crystal	symmetry	case	theory	remark	lowest optical-branch frequency at the BZ center (negative for an imaginary mode) [cm^-1]
HgCdSSe	No. 156	-0.8% biaxial strain in the (0001) plane	PBEsol+D3(BJ)	-	17.18
Cu₄Ni₃	No. 160	-	PET-OMat-S (machine-learned potential)	-	53.55
NbTaTi	No. 156	-	MACE-MPA-0 (machine-learned potential)	-	99.84
FeCoNi4Zn2C2	I4/mmm	-	PBEsol	-	71.55
Sc6Ni2Ga3Sn	I4mm	-	MACE-MPA-0 (machine-learned potential)	-	15.21
Mg2Co10As3P	C2	-	MACE-MPA-0 (machine-learned potential)	-	15.02
SnCu₂STe₂	No. 156	-	PBEsol	-	35.48
PtLuCd₂	No. 63	-	PBEsol	-	54.06
Al₂ZnW	No. 139	-	PET-OMAD-S (machine-learned potential)	-	121.2
FeCr₃	No. 194	-	PBEsol	-	-97.15
Hf2CSb	P63/mmc	-	HSE06	-	59.73
Fe3As	Pm-3n	-	MACE-MPA-0 (machine-learned potential)	-	75.30
Be₃Cd₄S₆Se	No. 160	-	PET-MAD-S 1.6 (machine-learned potential)	-	23.85
PbZnNaSb	No. 216	-	MACE-MPA-0 (machine-learned potential)	-	56.10
SbInF6	R-3	-	PET-MAD-S 1.6 (machine-learned potential)	-	91.67
OsMn₄Ge	No. 65	-	PBEsol	doubtful	102.6